Relaxed structures from a DFT study of interstitial H near the interface of nitrided SiO2 on 4H-SiC(11-20)

They can include metastable forms and reference structures, such as a clean host or a free molecule. Learned potentials proposed many of the starting structures, and made any amorphous part.

A periodic cell (C68H5N12O60Si107, net moment 1 μB), relaxed in r2SCAN:
252
Lattice="10.6618 0 0 0 10.0772 0 0.2082 1.0451 27.3764" pbc="T T T"
Si 2.634 0.175 0.596
C 2.723 2.135 0.559
Si 0.948 2.886 0.632
Si 8.015 0.405 0.726
Si 9.95 5.391 0.68
Si 6.197 7.82 0.71
C 6.302 9.694 0.7
Si 6.267 2.858 0.779
N 0.876 4.648 0.85
Si 4.587 5.291 0.775
Si 0.934 7.846 0.77
N 1.004 9.609 0.848
N 7.853 2.155 0.906
N 6.212 4.61 0.895
N 4.623 7.043 0.905
N 10.009 7.141 0.898
C 0.041 2.132 2.129
C 8.934 4.672 2.122
C 3.618 9.664 2.125
Si 0.074 0.244 2.167
Si 5.375 0.268 2.197
C 5.347 2.151 2.242
Si 3.582 2.749 2.199
Si 8.911 2.782 2.173
C 3.582 4.646 2.217
Si 1.819 5.277 2.201
Si 7.164 5.289 2.195
C 1.873 7.158 2.218
C 7.204 7.176 2.151
Si 3.644 7.758 2.206
Si 8.978 7.804 2.179
C 8.961 9.705 2.156
Si 2.719 0.223 3.708
Si 8.068 0.253 3.732
C 2.693 2.123 3.723
C 8.063 2.156 3.747
Si 0.918 2.757 3.718
C 0.934 4.65 3.745
Si 9.821 5.288 3.725
C 9.829 7.189 3.748
Si 6.297 7.803 3.731
C 0.938 9.691 3.736
C 6.285 9.696 3.726
Si 6.27 2.772 3.76
C 6.284 4.666 3.757
Si 4.494 5.279 3.76
C 4.516 7.18 3.764
Si 0.956 7.798 3.752
Si 0.06 0.245 5.278
Si 5.393 0.244 5.27
C 0.05 2.139 5.271
C 5.38 2.139 5.286
Si 3.599 2.755 5.271
Si 8.938 2.766 5.286
C 3.603 4.645 5.288
C 8.938 4.656 5.272
Si 1.826 5.277 5.282
Si 7.163 5.288 5.288
C 1.841 7.175 5.286
C 7.174 7.182 5.274
Si 3.62 7.801 5.288
Si 8.949 7.805 5.284
C 3.613 9.69 5.262
C 8.944 9.694 5.275
C 2.716 2.138 6.816
C 8.047 2.143 6.825
Si 0.939 2.763 6.814
Si 6.27 2.766 6.821
C 0.942 4.653 6.822
C 6.272 4.655 6.825
Si 4.495 5.281 6.824
Si 9.83 5.285 6.816
C 4.503 7.176 6.827
C 9.835 7.179 6.82
Si 0.95 7.801 6.817
Si 6.279 7.804 6.811
C 0.947 9.688 6.821
C 6.276 9.692 6.81
Si 2.722 10.321 6.811
Si 8.053 10.325 6.815
C 10.705 2.131 8.342
C 7.17 7.179 8.345
Si 5.39 10.325 8.348
C 5.383 2.143 8.354
Si 3.608 2.761 8.359
Si 8.936 2.765 8.364
C 3.605 4.655 8.364
C 8.936 4.654 8.357
Si 1.829 5.284 8.36
Si 7.163 5.286 8.358
C 1.838 7.181 8.357
Si 3.616 7.802 8.362
Si 8.945 7.802 8.353
C 3.613 9.687 8.354
C 8.942 9.69 8.355
Si 10.712 10.332 8.354
C 2.725 2.122 9.892
C 8.046 2.142 9.908
Si 0.932 2.717 9.901
Si 6.269 2.77 9.89
C 0.91 4.615 9.853
C 6.274 4.659 9.896
Si 4.499 5.289 9.897
Si 9.822 5.281 9.898
C 4.509 7.187 9.907
C 9.844 7.179 9.889
Si 6.291 7.805 9.883
Si 0.94 7.855 9.861
C 0.938 9.726 9.905
C 6.283 9.692 9.878
Si 2.731 10.322 9.898
Si 8.059 10.323 9.897
C 5.401 2.148 11.424
C 10.688 2.118 11.45
Si 1.829 4.599 11.442
C 3.672 4.634 11.439
C 8.927 4.647 11.447
Si 7.151 5.29 11.438
C 7.181 7.186 11.415
C 1.854 7.457 11.418
Si 8.967 7.803 11.426
Si 3.67 7.864 11.449
C 8.939 9.691 11.444
Si 5.419 10.341 11.414
Si 3.592 2.731 11.459
Si 8.917 2.748 11.465
H 1.827 6.371 11.481
C 3.633 9.74 11.458
Si 10.71 10.315 11.479
C 8.02 2.132 13.046
Si 0.88 2.683 13.036
Si 6.253 2.777 12.981
C 0.898 4.584 13.035
C 6.268 4.668 13.019
Si 4.485 5.296 12.998
Si 9.84 5.288 12.963
C 4.557 7.181 13.01
C 9.896 7.177 12.958
Si 6.325 7.803 12.975
Si 0.98 7.856 13.008
C 6.299 9.696 12.955
Si 2.713 10.343 13.022
Si 8.073 10.303 13.015
C 2.672 2.134 13.067
C 0.942 9.718 13.108
N 2.015 7.108 14.218
N 5.228 2.147 14.26
N 3.49 4.633 14.309
N 7.323 7.142 14.277
N 10.556 2 14.361
Si 1.88 5.377 14.411
Si 8.935 7.82 14.441
N 9.005 9.579 14.355
Si 5.354 10.459 14.375
Si 8.979 2.775 14.549
Si 3.648 2.877 14.478
Si 7.239 5.383 14.469
Si 3.594 7.82 14.478
C 3.659 9.681 14.491
C 8.993 4.678 14.552
Si 10.584 10.339 14.592
H 3.148 10.037 15.396
O 6.356 10.123 15.587
O 0.922 5.175 15.737
H 8.38 2.29 15.812
O 6.451 4.934 15.809
O 9.643 7.118 15.752
Si 9.979 5.507 15.921
O 4.173 7.305 15.906
O 3.15 2.527 16.007
O 0.433 9.886 16.1
O 4.149 4.687 17.137
Si 5.733 5.05 17.234
Si 6.39 10.014 17.169
Si 3.33 3.325 17.425
O 9.535 5.058 17.412
Si 4.63 7.591 17.429
O 5.126 9.117 17.614
O 7.767 9.332 17.6
Si 0.525 9.97 17.732
O 6.4 1.407 17.787
O 5.836 6.566 17.771
O 0.378 1.444 18.132
O 1.891 3.577 18.085
O 6.404 3.997 18.252
O 1.952 9.441 18.281
O 4.214 2.51 18.523
O 3.416 7.334 18.463
O 10.075 9.14 18.587
Si 5.823 2.566 18.724
Si 0.934 2.662 19.017
Si 9.867 5.025 18.992
Si 8.52 9.28 19.022
O 0.429 6.046 19.317
Si 2.744 8.507 19.347
O 10.313 3.54 19.45
O 7.879 8.024 19.809
O 8.611 5.493 19.912
O 8.261 10.591 19.949
O 3.949 9.306 20.064
O 6.303 2.333 20.233
O 1.806 2.154 20.277
O 1.785 7.908 20.508
Si 0.657 6.787 20.745
Si 8.428 6.864 20.778
Si 7.204 1.206 20.971
O 9.897 7.402 21.237
Si 4.559 9.776 21.479
O 6.143 10.148 21.463
Si 2.346 1.831 21.749
O 3.74 1.037 21.84
O 1.035 5.707 21.898
O 7.462 6.624 22.041
O 8.055 1.96 22.128
O 1.172 0.968 22.472
O 4.301 8.582 22.539
O 2.643 3.165 22.624
O 9.684 4.112 22.644
O 7.003 4.216 22.945
Si 8.328 3.276 23.042
Si 0.181 5.152 23.163
Si 6.838 5.793 23.299
O 5.301 6.304 23.561
Si 4.941 7.882 23.843
O 10.176 6.364 23.971
O 6.394 8.533 24.054
Si 1.024 10.84 24.069
Si 2.316 3.391 24.193
O 1.205 4.545 24.247
O 10.136 10.716 24.439
O 1.914 9.586 24.521
O 8.591 2.79 24.572
O 7.688 5.983 24.675
O 1.649 2.058 24.819
O 8.887 8.261 25.046
O 7.561 10.526 25.014
O 3.605 3.745 25.084
Si 9.097 6.661 25.115
O 4.011 8.222 25.138
Si 8.897 1.333 25.194
Si 7.432 8.937 25.196
Si 2.853 9.173 25.77
Si 4.045 3.996 26.616
O 9.538 6.126 26.579
O 6.907 8.401 26.621
O 3.395 10.494 26.612
O 9.173 1.317 26.781
O 5.598 3.478 26.826
H 0.412 3.621 26.774
O 4.113 5.625 26.841
O 1.888 8.37 26.793
H 5.971 11.085 27.185

A periodic cell (C68H5N12O60Si107, net moment 1 μB), relaxed in r2SCAN:
252
Lattice="10.6618 0 0 0 10.0772 0 0.2082 1.0451 27.3764" pbc="T T T"
Si 2.637 0.169 0.592
C 2.726 2.128 0.557
Si 0.95 2.877 0.627
Si 8.018 0.397 0.72
Si 9.954 5.383 0.672
Si 6.2 7.813 0.704
C 6.305 9.686 0.695
Si 6.27 2.85 0.776
N 0.879 4.64 0.842
Si 4.592 5.284 0.771
Si 0.935 7.84 0.759
N 1.006 9.603 0.842
N 7.856 2.147 0.901
N 6.215 4.603 0.89
N 4.626 7.035 0.898
N 10.01 7.134 0.891
C 0.043 2.124 2.123
C 8.937 4.664 2.115
C 7.207 7.168 2.145
C 3.62 9.656 2.12
Si 0.077 0.235 2.162
Si 5.378 0.26 2.193
C 5.35 2.143 2.238
Si 3.585 2.741 2.196
Si 8.914 2.773 2.168
C 3.586 4.638 2.212
Si 1.822 5.269 2.192
Si 7.168 5.281 2.19
C 1.877 7.15 2.204
Si 3.648 7.75 2.198
Si 8.981 7.795 2.173
C 8.964 9.697 2.15
Si 2.721 0.214 3.703
Si 8.072 0.244 3.728
C 2.696 2.113 3.72
C 8.066 2.146 3.743
Si 0.92 2.747 3.713
C 0.937 4.639 3.736
Si 9.824 5.278 3.717
C 9.833 7.179 3.741
Si 0.96 7.789 3.738
Si 6.301 7.794 3.725
C 0.941 9.682 3.731
C 6.288 9.686 3.722
Si 6.274 2.763 3.756
C 6.288 4.656 3.752
Si 4.497 5.27 3.754
C 4.52 7.171 3.755
Si 0.062 0.234 5.274
Si 5.397 0.234 5.266
C 0.052 2.127 5.265
C 5.384 2.129 5.282
Si 3.602 2.745 5.268
Si 8.941 2.756 5.282
C 3.607 4.635 5.281
C 8.942 4.646 5.266
Si 1.829 5.266 5.272
Si 7.167 5.278 5.283
C 1.846 7.163 5.265
C 7.179 7.172 5.268
Si 3.624 7.791 5.279
Si 8.953 7.795 5.278
C 3.617 9.68 5.257
C 8.947 9.683 5.272
C 2.719 2.126 6.813
C 8.051 2.132 6.822
Si 0.942 2.747 6.807
Si 6.273 2.755 6.818
C 0.943 4.635 6.808
C 6.279 4.644 6.82
Si 4.501 5.27 6.816
Si 9.834 5.273 6.809
C 4.512 7.166 6.815
C 9.841 7.168 6.814
Si 0.956 7.789 6.792
Si 6.288 7.793 6.806
C 0.95 9.678 6.817
C 6.28 9.681 6.807
Si 2.725 10.309 6.807
Si 8.058 10.314 6.814
C 5.383 2.131 8.349
C 10.714 2.118 8.348
Si 1.833 5.264 8.34
C 1.849 7.16 8.305
C 7.182 7.169 8.34
Si 3.625 7.79 8.348
Si 5.392 10.314 8.344
Si 3.606 2.75 8.358
Si 8.94 2.751 8.361
C 3.611 4.64 8.352
C 8.944 4.641 8.352
Si 7.17 5.276 8.354
Si 8.955 7.791 8.354
C 3.613 9.68 8.352
C 8.946 9.679 8.357
Si 10.721 10.306 8.364
Si 0.968 7.782 9.824
C 2.712 2.123 9.904
C 8.047 2.133 9.905
Si 0.929 2.736 9.891
Si 6.269 2.758 9.885
C 0.937 4.615 9.873
C 6.28 4.647 9.893
Si 4.507 5.273 9.886
Si 9.829 5.268 9.896
C 4.534 7.172 9.884
C 9.853 7.165 9.894
Si 6.304 7.797 9.877
C 0.949 9.669 9.919
C 6.283 9.685 9.877
Si 2.723 10.306 9.902
Si 8.062 10.314 9.9
C 1.941 7.094 11.245
C 5.381 2.141 11.415
C 10.701 2.126 11.437
Si 3.594 2.753 11.447
C 3.628 4.636 11.421
C 8.927 4.648 11.447
Si 1.844 5.225 11.393
Si 7.153 5.289 11.435
C 7.191 7.185 11.418
Si 3.657 7.797 11.423
Si 8.985 7.803 11.444
Si 5.395 10.32 11.407
Si 8.919 2.751 11.458
C 3.603 9.691 11.454
C 8.944 9.691 11.451
Si 10.721 10.302 11.482
H 1.321 7.492 12.034
C 6.282 9.696 12.947
C 8.007 2.137 13.028
C 2.661 2.152 13.034
Si 0.877 2.728 13.011
Si 6.243 2.777 12.97
C 0.926 4.641 12.959
C 6.256 4.667 13.012
Si 4.473 5.287 12.982
Si 9.836 5.296 12.97
C 4.549 7.17 12.996
C 9.843 7.176 13.014
Si 6.314 7.802 12.97
Si 2.699 10.345 13.008
Si 8.053 10.313 13.008
C 0.934 9.763 13.114
Si 0.68 8.033 13.733
N 10.549 2.055 14.342
N 5.218 2.151 14.251
N 3.482 4.636 14.305
N 2.043 7.107 14.272
N 7.27 7.156 14.303
Si 1.869 5.369 14.398
N 8.955 9.624 14.377
Si 5.343 10.465 14.368
Si 8.958 2.784 14.533
Si 3.635 2.881 14.462
C 8.965 4.674 14.544
Si 7.212 5.392 14.471
Si 3.622 7.829 14.47
Si 8.879 7.847 14.506
C 3.648 9.691 14.479
Si 10.555 10.379 14.613
H 3.144 10.04 15.391
O 6.335 10.126 15.585
O 0.875 5.186 15.703
H 8.368 2.277 15.792
O 6.441 4.932 15.818
O 9.512 7.074 15.832
Si 9.927 5.475 15.934
O 4.232 7.336 15.894
O 3.132 2.532 15.99
O 0.402 10.015 16.146
O 4.134 4.69 17.134
Si 5.718 5.055 17.24
Si 6.397 10.029 17.166
Si 3.32 3.322 17.411
O 9.536 4.98 17.426
Si 4.641 7.612 17.431
O 5.143 9.132 17.639
O 7.778 9.346 17.586
O 6.417 1.425 17.777
O 5.824 6.567 17.791
Si 0.505 10.019 17.773
O 1.882 3.575 18.077
O 0.327 1.471 18.229
O 6.386 4.007 18.265
O 1.945 9.49 18.29
O 3.398 7.37 18.435
O 4.208 2.497 18.497
O 10.072 9.143 18.601
Si 5.815 2.567 18.719
Si 9.866 5.031 19.006
Si 8.513 9.285 19.019
Si 0.947 2.691 19.061
O 0.407 6.09 19.292
Si 2.736 8.535 19.339
O 10.352 3.583 19.532
O 7.862 8.03 19.8
O 8.602 5.504 19.911
O 8.25 10.596 19.944
O 3.945 9.32 20.066
O 6.279 2.322 20.232
O 1.862 2.18 20.285
O 1.777 7.928 20.497
Si 0.643 6.812 20.729
Si 8.416 6.876 20.774
Si 7.194 1.206 20.969
O 9.884 7.423 21.23
Si 4.563 9.77 21.484
O 6.147 10.139 21.469
Si 2.371 1.839 21.762
O 3.753 1.028 21.87
O 1.021 5.719 21.872
O 7.454 6.632 22.04
O 8.051 1.964 22.119
O 1.177 0.989 22.467
O 4.304 8.564 22.529
O 2.669 3.173 22.633
O 9.686 4.113 22.642
O 7.005 4.218 22.938
Si 8.329 3.277 23.036
Si 0.181 5.161 23.147
Si 6.838 5.793 23.296
O 5.301 6.296 23.564
Si 4.939 7.874 23.84
O 10.176 6.37 23.957
O 6.391 8.528 24.052
Si 1.022 10.853 24.063
Si 2.318 3.401 24.194
O 1.214 4.563 24.228
O 10.134 10.716 24.428
O 1.919 9.6 24.51
O 8.588 2.787 24.566
O 7.692 5.981 24.67
O 1.636 2.073 24.817
O 8.889 8.26 25.04
O 7.559 10.523 25.007
O 3.605 3.746 25.088
Si 9.101 6.66 25.107
O 4.007 8.22 25.13
Si 8.896 1.331 25.187
Si 7.432 8.933 25.19
Si 2.851 9.175 25.759
Si 4.048 3.991 26.617
O 9.545 6.122 26.568
O 6.91 8.395 26.616
O 3.397 10.49 26.607
O 9.173 1.311 26.773
O 5.6 3.471 26.824
H 0.416 3.612 26.769
O 4.117 5.62 26.838
O 1.882 8.37 26.777
H 5.974 11.078 27.181

A periodic cell (C68H5N12O60Si107, charge -1), relaxed in r2SCAN:
252
Lattice="10.6618 0 0 0 10.0772 0 0.2082 1.0451 27.3764" pbc="T T T"
Si 2.636 0.173 0.599
C 2.724 2.133 0.556
Si 0.948 2.883 0.635
Si 8.016 0.403 0.73
Si 9.952 5.388 0.684
Si 6.198 7.818 0.713
C 6.304 9.691 0.698
Si 6.268 2.855 0.781
N 0.878 4.647 0.846
Si 4.589 5.288 0.777
Si 0.936 7.844 0.772
N 1.005 9.608 0.844
N 7.854 2.153 0.902
N 6.213 4.608 0.891
N 4.623 7.041 0.899
N 10.009 7.139 0.894
C 0.041 2.13 2.126
C 8.934 4.67 2.119
C 7.206 7.173 2.148
C 3.619 9.661 2.122
Si 0.076 0.241 2.17
Si 5.376 0.265 2.2
C 5.348 2.148 2.239
Si 3.583 2.747 2.201
Si 8.912 2.779 2.175
C 3.584 4.644 2.214
Si 1.819 5.274 2.203
Si 7.165 5.285 2.197
C 1.875 7.156 2.215
Si 3.647 7.755 2.207
Si 8.98 7.801 2.182
C 8.963 9.703 2.154
Si 2.72 0.221 3.711
Si 8.07 0.251 3.736
C 2.694 2.12 3.718
C 8.064 2.154 3.744
Si 0.918 2.755 3.723
C 0.935 4.648 3.741
Si 9.822 5.285 3.728
C 9.831 7.186 3.745
Si 6.299 7.801 3.734
C 0.939 9.689 3.734
C 6.287 9.693 3.724
Si 6.271 2.769 3.763
C 6.285 4.663 3.754
Si 4.495 5.276 3.764
C 4.518 7.177 3.76
Si 0.958 7.796 3.755
Si 0.062 0.244 5.283
Si 5.394 0.242 5.273
C 0.052 2.137 5.269
C 5.381 2.137 5.283
Si 3.598 2.753 5.274
Si 8.941 2.764 5.291
C 3.604 4.642 5.284
C 8.939 4.654 5.269
Si 1.826 5.273 5.286
Si 7.164 5.285 5.292
C 1.842 7.172 5.282
C 7.176 7.179 5.271
Si 3.621 7.798 5.291
Si 8.951 7.803 5.287
C 3.615 9.687 5.257
C 8.946 9.691 5.273
C 2.717 2.136 6.809
C 8.05 2.141 6.822
Si 0.938 2.76 6.828
Si 6.274 2.763 6.826
C 0.943 4.65 6.816
C 6.272 4.652 6.82
Si 4.494 5.276 6.829
Si 9.833 5.282 6.822
C 4.506 7.17 6.819
C 9.837 7.177 6.817
Si 0.952 7.8 6.822
Si 6.28 7.801 6.814
C 0.948 9.687 6.818
C 6.278 9.689 6.806
Si 2.723 10.319 6.815
Si 8.055 10.325 6.819
C 5.385 2.139 8.347
C 7.17 7.176 8.342
C 3.617 9.675 8.344
Si 5.388 10.323 8.349
C 10.713 2.134 8.352
Si 3.608 2.754 8.36
Si 8.947 2.762 8.371
C 3.604 4.651 8.363
C 8.933 4.652 8.351
Si 1.823 5.283 8.366
Si 7.164 5.28 8.36
C 1.841 7.181 8.351
Si 3.618 7.797 8.36
Si 8.946 7.802 8.356
C 8.943 9.689 8.352
Si 10.715 10.341 8.36
C 0.901 4.635 9.838
C 2.738 2.093 9.862
C 8.04 2.14 9.903
Si 6.258 2.766 9.897
C 6.274 4.657 9.891
Si 4.499 5.288 9.905
Si 9.829 5.281 9.893
C 4.51 7.188 9.899
C 9.84 7.18 9.886
Si 0.942 7.849 9.865
Si 6.287 7.804 9.883
C 0.937 9.718 9.901
C 6.281 9.691 9.876
Si 2.733 10.314 9.892
Si 8.056 10.324 9.898
Si 0.968 2.743 9.954
C 10.665 2.096 11.446
C 5.379 2.151 11.42
Si 1.828 4.492 11.443
C 8.926 4.644 11.442
C 3.685 4.658 11.438
Si 7.149 5.285 11.435
C 7.176 7.181 11.412
C 1.855 7.437 11.413
Si 8.961 7.799 11.422
Si 3.662 7.857 11.446
C 8.932 9.681 11.44
Si 5.41 10.351 11.411
Si 8.916 2.742 11.46
Si 3.514 2.758 11.456
H 1.837 6.354 11.454
C 3.632 9.732 11.455
Si 10.704 10.309 11.475
C 8.013 2.131 13.04
Si 0.9 2.701 12.99
Si 6.242 2.773 12.968
C 0.888 4.602 13.043
C 6.268 4.664 13.018
Si 4.483 5.294 12.987
Si 9.843 5.288 12.957
C 4.556 7.18 13.012
C 9.892 7.176 12.952
Si 0.983 7.845 12.996
Si 6.321 7.801 12.971
C 6.297 9.694 12.951
Si 2.713 10.335 13.022
Si 8.07 10.303 13.007
C 2.674 2.108 13.091
C 0.941 9.707 13.103
N 2.013 7.108 14.223
N 10.559 1.999 14.346
N 5.23 2.143 14.263
N 3.488 4.63 14.309
N 7.322 7.14 14.274
Si 1.873 5.373 14.402
Si 8.934 7.819 14.429
N 9.003 9.578 14.352
Si 5.35 10.457 14.366
Si 8.987 2.769 14.533
Si 3.646 2.87 14.469
C 8.991 4.675 14.549
Si 7.24 5.379 14.459
Si 3.592 7.812 14.474
C 3.661 9.669 14.492
Si 10.583 10.346 14.573
H 3.146 10.034 15.391
O 6.349 10.12 15.588
O 0.927 5.178 15.749
O 9.641 7.118 15.748
H 8.385 2.289 15.8
O 6.453 4.944 15.81
Si 9.982 5.506 15.905
O 4.172 7.299 15.912
O 3.16 2.528 16.014
O 0.428 9.89 16.096
O 4.151 4.695 17.151
Si 5.737 5.055 17.228
Si 6.384 10.014 17.163
Si 3.333 3.33 17.419
O 9.536 5.066 17.408
Si 4.63 7.589 17.426
O 5.126 9.114 17.626
O 7.763 9.334 17.601
Si 0.521 9.974 17.718
O 6.397 1.401 17.799
O 5.836 6.567 17.784
O 0.375 1.445 18.14
O 1.896 3.581 18.09
O 6.408 3.999 18.249
O 1.947 9.446 18.281
O 4.213 2.519 18.53
O 3.418 7.337 18.47
O 10.075 9.146 18.588
Si 5.823 2.571 18.72
Si 0.936 2.666 19.013
Si 9.871 5.03 18.981
Si 8.52 9.286 19.016
O 0.433 6.052 19.317
Si 2.742 8.513 19.341
O 10.318 3.548 19.452
O 7.883 8.032 19.814
O 8.618 5.498 19.911
O 8.263 10.595 19.951
O 3.94 9.321 20.066
O 6.304 2.343 20.233
O 1.804 2.158 20.28
O 1.788 7.914 20.511
Si 0.66 6.792 20.741
Si 8.434 6.868 20.774
Si 7.203 1.214 20.964
O 9.901 7.404 21.24
Si 4.558 9.784 21.476
O 6.141 10.157 21.462
Si 2.344 1.836 21.749
O 3.739 1.042 21.85
O 1.039 5.713 21.899
O 7.467 6.626 22.039
O 8.055 1.964 22.126
O 1.171 0.974 22.474
O 4.305 8.586 22.535
O 2.642 3.17 22.625
O 9.685 4.116 22.644
O 7.005 4.22 22.945
Si 8.329 3.279 23.04
Si 0.183 5.158 23.162
Si 6.842 5.798 23.296
O 5.304 6.308 23.555
Si 4.942 7.886 23.84
O 10.177 6.368 23.97
O 6.396 8.536 24.052
Si 1.024 10.844 24.07
Si 2.317 3.395 24.195
O 1.205 4.549 24.247
O 10.136 10.719 24.438
O 1.915 9.589 24.519
O 8.592 2.792 24.57
O 7.69 5.987 24.672
O 1.648 2.062 24.819
O 8.888 8.264 25.042
O 7.562 10.528 25.006
O 3.606 3.748 25.084
Si 9.099 6.664 25.117
O 4.01 8.225 25.131
Si 8.897 1.336 25.195
Si 7.433 8.94 25.196
Si 2.853 9.175 25.771
Si 4.045 3.995 26.619
O 9.54 6.127 26.576
O 6.907 8.403 26.618
O 3.396 10.495 26.608
O 9.171 1.315 26.779
O 5.599 3.477 26.823
H 0.416 3.62 26.773
O 4.116 5.624 26.838
O 1.886 8.371 26.788
H 5.972 11.084 27.185
